Calculated properties

[mBJ] alpha-NaH2N, +4.5% axial strain in the [001] direction (remark: doubtful): directionally averaged hole effective mass (harmonic mean) = 4.687 mₑ
[PET-MAD-S 1.6 (machine-learned potential)] Zr2SbAs3S12 (Pm): formation energy = -0.59 eV per atom
[GGA-PBE] Ho3Co6In5 (Immm): a-axis length = 4.280 angstrom, lattice parameter b = 9.572 angstrom, c-axis lattice parameter = 12.65 angstrom
[GGA-PBE] rhombohedral ScBi2RuO6 (R3): crystallographic density Dx = 8.169 g/cm³, nearest-neighbor distance averaged over all atoms = 2.130 angstrom, a-axis length = 5.727 angstrom, c-axis lattice parameter = 14.17 angstrom, Ru-site bond length averaged over the 6 nearest neighbours = 2.067 angstrom
[LDA] rhombohedral LaFeO3 (R-3c), spins alternating (0001) planes (remark: doubtful: it includes the strain energy of another functional's geometry): energy relative to the ferromagnetically initialized state = 299.0 meV per Fe atom
[PET-OMat-S (machine-learned potential)] monoclinic PtPd2NiSi4 (Pm) (remark: without LO-TO splitting): highest-frequency Γ mode without LO–TO splitting = 405 cm-1
[RPBE+D3] hexagonal ZnGeN2 (P-6m2), fixed ZnSiN2 cell: calculated energy band gap = 0.00 eV [experiment: unstrained ZnGeN2 (Pna21): band gap = 3.2 eV]
[LDA] trigonal Mg2CdO3 (P-3m1) (remark: doubtful): directionally averaged hole effective mass (harmonic mean) = 0.971 mₑ